DFT results

1. conversion of adsorbed Cp to adsorbed CHCHCHCHCH on Ru(0001): r2SCAN+rVV10//rev-vdW-DF2 (remark: the same calculation in rev-vdW-DF2 missed its lab check) ETS − EIS, with the adsorbed reactant as initial state 0.92 eV